Calculated properties

| crystal | symmetry | functional | result |
|---|---|---|---|
| BeSO4·4H2O | I-4c2 | r2SCAN+rVV10 | electric field gradient V_zz at Be 0.057 ×10²¹ V/m²; beryllium electric field gradient (EFG) asymmetry parameter 0.00; magnitude of C_Q(Be) 0.073 MHz; highest pure quadrupole resonance frequency of beryllium 0.037 MHz; electric field gradient V_zz at S -0.021 ×10²¹ V/m²; sulfur electric field gradient (EFG) asymmetry parameter 0.00 |
| Sc2Cu2Al | P4/mbm | r2SCAN | ω_p 4.10 eV; v_F,rms 3.84 ×10⁵ m/s; product of resistivity and mean free path 12.0 ×10⁻¹⁶ Ω m²; ħω_p,min 3.20 eV; largest principal value of ω_p 5.48 eV; ρ_0λ along the best axis 7.13 ×10⁻¹⁶ Ω m² |
| C6H10CuLi2O11 | P-1 | r2SCAN+rVV10 | local magnetic moment on Cu 0.70 μB |
| CaBiInCl6 | P-31c | r2SCAN+rVV10 | formation energy per atom -1.68 eV atom⁻¹ |